tetragonal Nb₈Ta (100) surface [I4/mmm], film thickness 4.9 Å / DFT (PBEsol) (remark: doubtful) / average DOS within approximately ±0.2 eV of the Fermi level 0.793 states/eV per atom